Relaxed structures from a DFT study of these cases:
- a Ga dangling bond (backed by three N) with added SH near the interface of SiO2 on the polar faces of GaN
- a Ga dangling bond (backed by three N) near the interface of SiO2 on the polar faces of GaN

They can include metastable forms and reference structures, such as a clean host or a free molecule. Learned potentials proposed many of the starting structures, and made any amorphous part.

A periodic cell (Ga79H6N75O73SSi33, charge +1, net moment 1 μB), relaxed in r2SCAN:
267
Lattice="11.4786 0 0 -0.4415 11.4701 0 0.483 -0.349 25.1699" pbc="T T T"
N 2.279 8.868 0.445
N 8.441 7.225 0.514
N 4.574 11.128 0.601
N 9.358 4.204 0.707
N 6.227 4.903 0.749
N 3.2 5.755 0.721
N 0.095 6.501 0.719
N 5.392 8.029 0.689
N 10.689 9.582 0.831
N 7.702 10.366 0.837
N 1.866 0.48 0.854
N 10.293 1.208 0.91
N 7.173 1.944 0.897
N 0.987 3.492 0.852
N 4.085 2.746 0.968
Ga 4.052 9.365 1.215
Ga 3.7 0.903 1.338
Ga 7.991 5.455 1.266
Ga 1.857 7.081 1.264
Ga 10.232 7.755 1.252
Ga 7.177 8.565 1.324
Ga 1.006 10.11 1.322
Ga 6.738 0.13 1.372
Ga 8.952 2.451 1.43
Ga 2.739 4.02 1.439
Ga 11.099 4.761 1.361
Ga 4.974 6.223 1.372
Ga 0.543 1.726 1.497
Ga 5.856 3.207 1.522
Ga 9.432 10.907 1.489
N 10.224 7.798 3.25
N 4.063 9.338 3.224
N 6.724 0.142 3.339
N 3.656 0.914 3.328
N 11.12 4.748 3.325
N 8.03 5.52 3.262
N 4.956 6.279 3.319
N 1.869 7.068 3.255
N 7.16 8.557 3.283
N 0.996 10.091 3.289
N 0.559 1.703 3.421
N 8.922 2.461 3.387
N 5.84 3.215 3.439
N 2.74 4.003 3.376
N 9.39 10.866 3.418
Ga 0.092 6.547 3.902
Ga 8.479 7.285 3.933
Ga 5.383 8.071 3.92
Ga 2.322 8.834 3.929
Ga 10.714 9.562 3.942
Ga 1.89 0.402 3.952
Ga 10.261 1.195 4.007
Ga 7.161 1.921 3.999
Ga 4.057 2.702 3.997
Ga 0.974 3.499 3.994
Ga 9.346 4.263 3.954
Ga 6.284 5.02 3.977
Ga 3.186 5.796 3.951
Ga 7.605 10.339 3.959
Ga 4.517 11.101 3.952
N 1.874 0.406 5.911
N 7.14 1.936 5.941
N 0.971 3.488 5.933
N 9.341 4.268 5.912
N 6.266 5.027 5.933
N 3.193 5.791 5.909
N 0.095 6.548 5.89
N 8.475 7.303 5.909
N 5.39 8.069 5.904
N 2.321 8.841 5.904
N 10.717 9.58 5.909
N 7.598 10.347 5.922
N 4.514 11.11 5.927
N 10.256 1.189 5.957
N 4.05 2.718 5.955
Ga 0.566 1.691 6.542
Ga 8.906 2.472 6.517
Ga 11.117 4.754 6.52
Ga 1.869 7.056 6.52
Ga 10.239 7.813 6.534
Ga 0.995 10.108 6.548
Ga 9.376 10.851 6.517
Ga 6.722 0.153 6.563
Ga 3.627 0.919 6.55
Ga 5.83 3.237 6.553
Ga 2.727 4.018 6.554
Ga 8.019 5.529 6.572
Ga 4.948 6.293 6.578
Ga 7.15 8.574 6.555
Ga 4.081 9.334 6.571
N 8.885 2.473 8.447
N 6.729 0.162 8.531
N 3.624 0.931 8.512
N 0.578 1.68 8.501
N 5.82 3.249 8.509
N 2.701 4.038 8.505
N 11.112 4.735 8.474
N 7.995 5.529 8.543
N 1.875 7.06 8.477
N 10.226 7.829 8.523
N 7.147 8.586 8.532
N 1.004 10.126 8.533
N 9.387 10.85 8.473
N 4.944 6.292 8.563
N 4.086 9.338 8.563
Ga 10.236 1.209 8.994
Ga 0.106 6.522 9.018
Ga 7.14 1.97 9.136
Ga 4.031 2.754 9.072
Ga 9.335 4.233 9.1
Ga 2.297 8.824 9.136
Ga 10.724 9.624 9.125
Ga 4.516 11.156 9.133
Ga 1.89 0.43 9.209
Ga 0.958 3.465 9.15
Ga 6.235 5.002 9.238
Ga 3.175 5.791 9.204
Ga 8.44 7.302 9.153
Ga 5.417 8.052 9.212
Ga 7.636 10.368 9.158
N 10.205 1.227 10.875
N 0.093 6.531 10.942
N 3.975 2.802 10.963
N 9.317 4.216 11.024
N 7.107 1.979 11.096
N 0.898 3.424 11.139
N 2.316 8.82 11.112
N 7.71 10.39 11.11
N 4.506 11.169 11.131
N 3.149 5.811 11.178
N 8.446 7.304 11.169
N 5.439 8.075 11.245
N 10.785 9.601 11.178
N 1.926 0.444 11.277
N 6.199 4.987 11.259
Ga 10.248 7.795 11.377
Ga 4.086 9.364 11.501
Ga 11.068 4.756 11.59
Ga 6.773 0.185 11.715
Ga 0.417 1.594 11.671
Ga 8.9 2.442 11.68
Ga 5.71 3.149 11.745
Ga 1.794 7.049 11.721
Ga 9.494 10.969 11.653
Ga 3.74 1.088 11.755
Ga 2.67 3.994 11.807
Ga 8.016 5.46 11.759
Ga 7.217 8.66 11.901
Ga 1.081 10.114 11.924
Ga 4.902 6.286 11.971
O 11 0.311 13.143
O 4.883 2.066 13.22
H 2.621 3.93 13.332
O 10.976 5.306 13.334
O 9.057 2.039 13.447
O 6.689 -0.09 13.468
O 8.322 5.208 13.508
H 11.378 7.845 13.638
O 7.389 8.976 13.685
O 1.57 9.792 13.656
O 4.887 6.309 13.797
S 0.968 7.08 13.938
Si 9.907 0.93 14.254
Si 9.688 5.311 14.327
Si 7.106 10.405 14.415
O 8.556 11.133 14.727
Si 4.974 2.439 14.831
O 3.341 8.105 14.826
O 6.128 3.597 14.904
Si 2.492 9.5 14.951
O 3.607 10.672 14.973
Si 4.058 6.664 15.137
O 9.722 6.703 15.194
O 3.511 2.951 15.302
O 9.904 4.097 15.336
O 2.879 5.527 15.33
O 10.73 1.604 15.47
O 0.959 3.596 15.743
O 6.161 10.292 15.74
O 5.423 1.226 15.788
Si 2.509 4.056 15.938
O 7.49 5.732 16.025
Si 4.781 11.104 16.019
Si 10.923 3.104 16.08
Si 6.856 4.225 16.221
O 1.621 9.455 16.294
Si 8.647 6.846 16.404
O 4.895 6.785 16.543
O 8.318 8.431 16.612
O 7.899 3.16 16.836
O 10.589 9.811 16.852
O 5.668 4.421 17.312
O 2.712 4.121 17.509
Si 0.58 9.539 17.515
Si 9.106 9.569 17.486
O 4.241 10.777 17.503
O 10.412 3.111 17.63
O 8.195 10.896 17.698
O 9.232 6.377 17.841
Si 5.362 5.917 17.869
Si 8.855 3.083 18.157
O 0.598 8.133 18.335
O 1.014 10.765 18.497
O 6.714 6.394 18.666
Si 2.835 4.857 18.924
O 4.143 5.826 18.92
Si 4.91 -0.232 19.045
Si 8.055 0.2 19.027
O 8.577 1.721 18.957
O 9.449 9.098 19.003
O 6.467 0.148 19.14
O 8.44 4.309 19.142
Si 8.243 5.919 19.055
O 1.534 5.771 19.202
O 4.068 1.129 19.311
Si 1.057 7.254 19.626
O 2.99 3.635 19.942
Si 1.243 -0.159 20.022
O 4.047 10.001 20.023
O 1.69 1.382 20.239
Si 3.172 2.076 20.287
O 2.319 8 20.295
Si 9.506 10.027 20.345
O 8.683 6.599 20.443
O 8.177 10.934 20.361
O 10.729 11.081 20.389
O 11.306 7.046 20.679
Si 2.891 9.355 20.97
O 1.693 10.44 21.045
Si 9.846 7.313 21.314
O 9.618 8.908 21.485
O 3.948 2.186 21.694
O 5.348 0.038 22.327
O 3.251 8.953 22.508
Si 4.83 1.469 22.819
O 9.678 6.726 22.842
O 5.746 8.958 23.4
O 4.906 4.467 23.514
O 1.109 7.653 23.51
O 6.04 2.235 23.591
O 9.753 2.23 23.629
O 8.352 4.42 23.636
O 11.064 4.574 23.552
O 2.315 5.051 23.561
O 1.112 1.208 23.735
O 6.974 6.569 23.657
O 7.779 -0.24 23.804
O 4.274 6.912 23.8
O 8.34 8.643 23.803
Si 2.267 8.714 23.793
Ga 5.595 10.695 23.771
O 9.908 10.664 23.825
Ga 0.747 5.903 23.923
Si 8.53 7.057 23.936
O 1.603 10.207 23.881
O 3.697 1.015 23.962
Si 9.778 3.771 24.049
Ga 6.593 4.008 23.965
Ga 10.846 0.905 24.101
Si 3.765 5.389 24.09
Si 5.731 7.561 24.084
Si 8.44 10.175 24.232
Si 2.294 0.285 24.26
H 7.623 1.567 25.04
H 1.48 3.092 24.998
H 11.12 9.355 24.983
H 4.649 2.429 25.123

A periodic cell (Ga79H6N75O73SSi33), relaxed in r2SCAN:
267
Lattice="11.4786 0 0 -0.4415 11.4701 0 0.483 -0.349 25.1699" pbc="T T T"
N 2.284 8.871 0.442
N 8.449 7.228 0.501
N 4.581 11.132 0.6
N 9.363 4.207 0.702
N 6.234 4.907 0.747
N 3.208 5.758 0.72
N 0.102 6.503 0.719
N 5.399 8.032 0.688
N 0.994 3.495 0.85
N 10.696 9.587 0.825
N 7.708 10.368 0.826
N 1.873 0.483 0.851
N 10.298 1.212 0.906
N 7.179 1.947 0.894
N 4.094 2.75 0.967
Ga 4.059 9.368 1.22
Ga 3.707 0.908 1.343
Ga 7.998 5.46 1.267
Ga 1.863 7.084 1.27
Ga 10.238 7.76 1.253
Ga 7.186 8.568 1.324
Ga 1.012 10.114 1.326
Ga 6.747 0.132 1.377
Ga 8.958 2.455 1.433
Ga 2.747 4.023 1.442
Ga 11.104 4.763 1.364
Ga 4.982 6.226 1.378
Ga 0.548 1.729 1.498
Ga 5.864 3.212 1.527
Ga 9.435 10.91 1.488
N 10.23 7.803 3.242
N 4.074 9.341 3.223
N 6.734 0.145 3.338
N 3.666 0.92 3.325
N 11.125 4.752 3.321
N 8.036 5.527 3.258
N 4.966 6.284 3.32
N 1.878 7.072 3.251
N 7.169 8.562 3.278
N 1.005 10.095 3.285
N 0.565 1.707 3.416
N 8.928 2.467 3.384
N 5.85 3.222 3.44
N 2.75 4.008 3.373
N 9.395 10.87 3.411
Ga 0.099 6.552 3.905
Ga 8.487 7.291 3.94
Ga 5.396 8.075 3.932
Ga 2.331 8.838 3.935
Ga 10.72 9.567 3.944
Ga 1.899 0.407 3.955
Ga 10.266 1.198 4.01
Ga 7.168 1.925 4.006
Ga 4.066 2.709 4.004
Ga 0.982 3.505 3.995
Ga 9.351 4.27 3.96
Ga 6.295 5.027 3.991
Ga 3.195 5.801 3.958
Ga 7.613 10.34 3.972
Ga 4.527 11.106 3.957
N 1.885 0.414 5.904
N 7.147 1.941 5.942
N 0.982 3.495 5.925
N 9.342 4.277 5.911
N 6.279 5.037 5.943
N 3.204 5.798 5.908
N 0.103 6.553 5.876
N 8.484 7.311 5.904
N 5.407 8.074 5.91
N 2.333 8.846 5.899
N 10.725 9.586 5.896
N 7.607 10.347 5.928
N 4.527 11.117 5.923
N 10.261 1.193 5.951
N 4.061 2.728 5.955
Ga 0.572 1.697 6.538
Ga 8.913 2.479 6.523
Ga 11.124 4.761 6.52
Ga 1.873 7.061 6.527
Ga 10.249 7.82 6.542
Ga 9.387 10.852 6.531
Ga 6.733 0.157 6.577
Ga 3.64 0.926 6.554
Ga 5.841 3.246 6.566
Ga 2.736 4.027 6.562
Ga 8.031 5.548 6.6
Ga 4.955 6.301 6.597
Ga 7.169 8.572 6.589
Ga 4.095 9.34 6.576
Ga 1.001 10.114 6.551
N 8.889 2.477 8.445
N 6.742 0.168 8.538
N 3.642 0.943 8.505
N 0.581 1.688 8.482
N 5.835 3.262 8.517
N 2.711 4.05 8.506
N 11.114 4.734 8.455
N 1.873 7.065 8.47
N 10.243 7.836 8.498
N 1.011 10.134 8.514
N 9.4 10.85 8.475
N 8.011 5.559 8.567
N 4.945 6.302 8.577
N 7.177 8.578 8.565
N 4.108 9.346 8.553
Ga 10.244 1.21 8.994
Ga 0.093 6.526 9.038
Ga 4.041 2.767 9.081
Ga 0.961 3.473 9.142
Ga 9.342 4.24 9.102
Ga 2.309 8.834 9.118
Ga 4.527 11.161 9.146
Ga 1.897 0.44 9.192
Ga 7.149 1.977 9.152
Ga 3.166 5.809 9.224
Ga 8.512 7.323 9.244
Ga 5.433 8.061 9.234
Ga 10.737 9.605 9.159
Ga 7.652 10.371 9.176
Ga 6.249 5.02 9.254
N 10.207 1.24 10.872
N 0.082 6.487 10.922
N 3.987 2.818 10.97
N 9.312 4.214 11.016
N 7.111 1.985 11.113
N 0.909 3.42 11.113
N 2.331 8.842 11.066
N 10.806 9.622 11.145
N 7.721 10.398 11.128
N 4.519 11.179 11.138
N 1.937 0.475 11.212
N 3.129 5.839 11.202
N 6.205 5.007 11.268
N 8.542 7.326 11.253
N 5.448 8.088 11.263
Ga 4.08 9.377 11.524
Ga 11.071 4.738 11.583
Ga 9.525 10.97 11.63
Ga 6.781 0.187 11.735
Ga 0.431 1.602 11.656
Ga 8.908 2.45 11.691
Ga 1.747 7.1 11.721
Ga 10.391 7.805 11.745
Ga 3.735 1.092 11.754
Ga 5.715 3.161 11.754
Ga 2.661 4.009 11.804
Ga 8.036 5.481 11.767
Ga 7.251 8.652 11.915
Ga 1.098 10.149 11.871
Ga 4.889 6.298 11.978
O 11.069 0.348 13.126
O 4.863 2.047 13.23
H 2.604 3.897 13.324
O 10.976 4.995 13.399
O 6.727 -0.055 13.497
O 9.094 2.03 13.456
O 8.294 5.09 13.507
O 1.843 10.124 13.536
S 0.42 7.694 13.594
H 0.142 6.321 13.678
O 7.343 8.969 13.707
O 4.827 6.266 13.804
Si 9.958 0.916 14.238
Si 9.656 5.15 14.334
Si 7.145 10.416 14.418
O 3.19 8.052 14.719
O 8.632 11.086 14.668
Si 4.936 2.421 14.838
O 6.095 3.575 14.915
Si 2.532 9.54 14.873
O 3.775 10.552 15.012
Si 3.933 6.647 15.094
O 9.707 6.569 15.174
O 3.469 2.944 15.297
O 2.753 5.515 15.297
O 9.808 4.002 15.426
O 10.726 1.547 15.514
O 5.384 1.228 15.824
O 0.905 3.558 15.808
O 6.284 10.364 15.803
Si 2.454 4.043 15.929
O 7.442 5.72 16.028
Si 10.88 3.043 16.136
Si 4.859 11.094 16.063
Si 6.808 4.214 16.23
O 1.61 9.543 16.194
Si 8.648 6.794 16.377
O 4.777 6.785 16.513
O 8.372 8.397 16.585
O 7.822 3.142 16.892
O 10.604 9.828 16.855
O 5.609 4.436 17.301
O 2.718 4.124 17.494
Si 9.129 9.544 17.476
Si 0.619 9.555 17.456
O 4.294 10.751 17.535
O 10.363 3.057 17.687
O 8.222 10.875 17.723
Si 5.307 5.941 17.832
O 9.205 6.332 17.831
Si 8.798 3.069 18.194
O 0.655 8.137 18.269
O 1.068 10.756 18.469
O 6.673 6.411 18.629
Si 2.828 4.854 18.909
O 4.119 5.844 18.921
O 8.535 1.708 19.002
Si 8.193 5.918 19.04
O 9.465 9.059 18.995
Si 4.93 -0.26 19.075
Si 8.069 0.171 19.051
O 6.486 0.098 19.199
O 8.383 4.307 19.171
O 1.518 5.757 19.183
O 4.094 1.108 19.331
Si 1.048 7.25 19.58
O 2.998 3.627 19.924
Si 1.269 -0.171 19.989
O 4.05 9.969 20.04
O 1.706 1.372 20.219
Si 3.186 2.071 20.278
O 2.293 7.984 20.297
Si 9.535 10.003 20.325
O 10.752 11.064 20.336
O 8.639 6.616 20.422
O 8.208 10.907 20.378
O 11.274 7.036 20.608
Si 2.88 9.332 20.97
O 1.696 10.432 21.036
Si 9.831 7.303 21.281
O 9.649 8.9 21.479
O 3.949 2.192 21.693
O 5.347 0.039 22.329
O 3.245 8.934 22.507
Si 4.833 1.474 22.817
O 9.668 6.715 22.81
O 5.748 8.962 23.401
O 4.907 4.465 23.515
O 11.065 4.583 23.547
O 1.1 7.66 23.514
O 6.047 2.237 23.583
O 9.765 2.236 23.619
O 8.354 4.418 23.63
O 2.321 5.059 23.559
O 1.118 1.21 23.731
O 6.979 6.574 23.652
O 7.784 -0.239 23.792
O 4.283 6.911 23.799
O 8.353 8.646 23.787
Si 2.265 8.714 23.798
Ga 5.599 10.699 23.775
O 9.913 10.67 23.815
Ga 0.752 5.906 23.929
Si 8.537 7.059 23.922
O 1.614 10.213 23.874
O 3.701 1.024 23.961
Si 9.782 3.776 24.047
Ga 6.597 4.01 23.968
Ga 10.851 0.909 24.102
Si 3.771 5.391 24.092
Si 5.738 7.564 24.086
Si 8.447 10.177 24.223
Si 2.3 0.289 24.26
H 7.629 1.57 25.038
H 1.488 3.096 24.996
H 11.127 9.36 24.978
H 4.656 2.433 25.122

A periodic cell (Ga79H6N75O73SSi33, charge +2), relaxed in HSE06:
267
Lattice="11.4786 0 0 -0.4415 11.4701 0 0.483 -0.349 25.1699" pbc="T T T"
N 8.452 7.232 0.523
N 2.295 8.872 0.455
N 4.587 11.135 0.615
N 9.373 4.212 0.718
N 3.214 5.76 0.731
N 0.111 6.507 0.735
N 5.404 8.036 0.702
N 6.239 4.908 0.759
N 10.704 9.59 0.841
N 1.883 0.485 0.863
N 10.305 1.216 0.921
N 7.186 1.952 0.908
N 1.001 3.498 0.864
N 7.714 10.372 0.858
N 4.099 2.75 0.977
Ga 4.065 9.373 1.219
Ga 3.714 0.91 1.346
Ga 8.003 5.46 1.266
Ga 1.872 7.087 1.27
Ga 10.246 7.763 1.257
Ga 7.189 8.57 1.328
Ga 1.021 10.115 1.321
Ga 6.751 0.138 1.379
Ga 8.966 2.459 1.434
Ga 2.754 4.024 1.443
Ga 11.113 4.767 1.369
Ga 4.987 6.228 1.375
Ga 0.556 1.732 1.497
Ga 5.868 3.213 1.527
Ga 9.447 10.916 1.493
N 4.077 9.346 3.23
N 6.737 0.152 3.347
N 3.67 0.922 3.336
N 11.134 4.757 3.336
N 8.044 5.529 3.268
N 4.969 6.286 3.324
N 1.884 7.075 3.263
N 10.239 7.806 3.258
N 7.174 8.564 3.289
N 1.011 10.099 3.293
N 0.573 1.712 3.424
N 8.937 2.471 3.394
N 5.855 3.223 3.446
N 2.755 4.011 3.384
N 9.405 10.875 3.424
Ga 1.903 0.411 3.947
Ga 3.201 5.804 3.949
Ga 0.107 6.555 3.9
Ga 8.493 7.293 3.93
Ga 5.397 8.079 3.914
Ga 2.337 8.842 3.926
Ga 10.729 9.572 3.938
Ga 4.531 11.109 3.949
Ga 10.275 1.205 4.003
Ga 7.176 1.931 3.997
Ga 4.072 2.71 3.994
Ga 0.988 3.507 3.992
Ga 9.361 4.272 3.953
Ga 6.299 5.028 3.971
Ga 7.619 10.347 3.952
N 1.887 0.417 5.91
N 7.157 1.948 5.943
N 0.985 3.498 5.937
N 9.357 4.279 5.918
N 6.284 5.036 5.932
N 3.208 5.8 5.912
N 0.11 6.557 5.898
N 8.489 7.312 5.913
N 5.402 8.079 5.902
N 2.335 8.849 5.906
N 10.732 9.591 5.909
N 7.613 10.358 5.917
N 4.528 11.118 5.928
N 10.271 1.202 5.959
N 4.066 2.727 5.956
Ga 6.737 0.164 6.548
Ga 3.641 0.928 6.537
Ga 0.58 1.7 6.532
Ga 8.921 2.484 6.51
Ga 5.846 3.248 6.542
Ga 2.742 4.026 6.539
Ga 11.132 4.764 6.514
Ga 1.885 7.067 6.512
Ga 10.253 7.826 6.52
Ga 7.162 8.587 6.538
Ga 1.011 10.119 6.534
Ga 9.388 10.864 6.501
Ga 8.034 5.537 6.563
Ga 4.966 6.302 6.562
Ga 4.095 9.343 6.56
N 8.9 2.49 8.448
N 6.744 0.175 8.518
N 3.636 0.941 8.503
N 0.593 1.692 8.502
N 5.837 3.261 8.507
N 2.716 4.045 8.497
N 11.128 4.748 8.485
N 8.012 5.536 8.546
N 1.89 7.07 8.481
N 10.242 7.846 8.523
N 7.157 8.601 8.517
N 1.021 10.138 8.524
N 9.398 10.868 8.461
N 4.965 6.3 8.554
N 4.098 9.345 8.563
Ga 10.25 1.221 8.979
Ga 4.048 2.76 9.048
Ga 0.118 6.542 8.991
Ga 7.154 1.977 9.118
Ga 0.979 3.474 9.131
Ga 9.351 4.244 9.09
Ga 8.449 7.319 9.12
Ga 2.309 8.839 9.121
Ga 10.739 9.65 9.097
Ga 7.648 10.382 9.136
Ga 4.533 11.168 9.106
Ga 1.905 0.438 9.192
Ga 6.25 5.012 9.224
Ga 3.199 5.794 9.171
Ga 5.432 8.06 9.19
N 10.22 1.248 10.862
N 3.994 2.806 10.944
N 0.094 6.561 10.942
N 9.35 4.235 11.045
N 7.125 1.987 11.084
N 8.457 7.326 11.131
N 2.326 8.825 11.12
N 10.795 9.63 11.147
N 7.723 10.405 11.091
N 4.517 11.178 11.101
N 0.912 3.443 11.154
N 3.18 5.805 11.15
N 5.448 8.082 11.229
N 1.936 0.45 11.269
N 6.224 4.999 11.273
Ga 10.244 7.846 11.323
Ga 11.098 4.788 11.517
Ga 4.103 9.378 11.461
Ga 1.831 7.044 11.648
Ga 9.502 10.986 11.627
Ga 6.78 0.19 11.695
Ga 3.749 1.087 11.714
Ga 0.429 1.597 11.659
Ga 8.913 2.442 11.669
Ga 5.726 3.15 11.718
Ga 8.04 5.498 11.719
Ga 2.704 3.995 11.782
Ga 7.227 8.676 11.867
Ga 1.075 10.12 11.922
Ga 4.916 6.304 11.954
O 10.99 0.334 13.128
O 4.891 2.061 13.19
H 2.653 3.924 13.316
O 6.662 -0.155 13.435
O 9.038 2.035 13.437
O 11.133 5.61 13.405
O 8.493 5.338 13.455
O 7.404 8.945 13.655
O 1.483 9.768 13.656
O 4.804 6.352 13.796
S 0.823 6.758 13.835
Si 9.882 0.918 14.233
Si 9.735 5.426 14.406
Si 7.101 10.365 14.383
H 1.734 5.907 14.534
O 8.536 11.117 14.683
Si 4.995 2.371 14.804
O 2.964 7.892 14.801
O 6.126 3.553 14.905
Si 2.371 9.435 14.944
O 3.64 10.433 14.964
Si 3.966 6.63 15.134
O 10.049 4.104 15.205
O 3.536 2.861 15.322
O 2.836 5.399 15.326
O 9.763 6.743 15.326
O 10.67 1.578 15.482
O 5.397 1.113 15.706
O 6.172 10.225 15.714
O 0.984 3.476 15.771
Si 2.526 3.909 15.993
O 7.487 5.743 15.974
Si 4.774 10.996 15.994
Si 10.918 3.061 16.076
Si 6.835 4.242 16.2
O 1.549 9.498 16.306
O 4.782 6.781 16.537
Si 8.6 6.865 16.463
O 8.257 8.435 16.657
O 7.91 3.215 16.807
O 10.525 9.815 16.861
O 5.637 4.449 17.266
O 2.721 4.074 17.543
Si 0.511 9.544 17.53
Si 9.054 9.586 17.51
O 4.246 10.747 17.492
O 10.375 3.156 17.602
O 8.135 10.902 17.706
Si 5.303 5.92 17.866
O 9.168 6.363 17.881
Si 8.823 3.102 18.155
O 0.555 8.121 18.316
O 0.935 10.762 18.517
O 6.659 6.394 18.648
O 8.542 1.731 18.921
O 4.106 5.799 18.927
Si 4.876 -0.238 19.035
Si 8.01 0.214 19.033
Si 2.794 4.835 18.957
O 9.412 9.126 19.02
Si 8.176 5.912 19.089
O 6.425 0.168 19.153
O 8.38 4.303 19.155
O 1.495 5.761 19.181
O 4.017 1.118 19.28
Si 1.011 7.246 19.612
Si 1.202 -0.172 20.049
O 2.936 3.618 19.972
O 4.006 9.997 20.009
O 1.671 1.36 20.268
Si 3.15 2.054 20.295
O 2.28 7.985 20.269
Si 9.464 10.045 20.366
O 8.144 10.964 20.365
O 10.692 11.087 20.436
O 8.619 6.598 20.464
O 11.25 7.048 20.651
Si 2.86 9.332 20.957
O 1.656 10.406 21.042
Si 9.801 7.317 21.315
O 9.563 8.908 21.486
O 3.967 2.167 21.672
O 5.359 0.045 22.35
O 3.238 8.922 22.483
Si 4.839 1.477 22.823
O 9.658 6.736 22.839
O 5.736 8.966 23.419
O 4.925 4.498 23.514
O 1.119 7.659 23.535
O 9.777 2.247 23.64
O 6.038 2.257 23.588
O 11.066 4.601 23.564
O 2.332 5.057 23.576
O 8.363 4.431 23.657
O 6.975 6.578 23.672
O 7.789 -0.236 23.833
O 1.121 1.198 23.753
O 4.274 6.929 23.824
O 8.332 8.648 23.83
Si 2.288 8.708 23.799
Ga 5.608 10.702 23.787
Ga 0.767 5.907 23.94
O 1.655 10.212 23.888
O 9.911 10.667 23.85
O 3.703 1.04 23.965
Ga 6.603 4.021 23.97
Si 8.527 7.062 23.95
Ga 10.853 0.909 24.109
Si 9.791 3.785 24.06
Si 3.779 5.401 24.101
Si 5.736 7.57 24.1
Si 2.314 0.29 24.271
Si 8.447 10.178 24.257
H 1.495 3.099 25.012
H 11.131 9.362 24.995
H 7.639 1.572 25.053
H 4.66 2.426 25.133
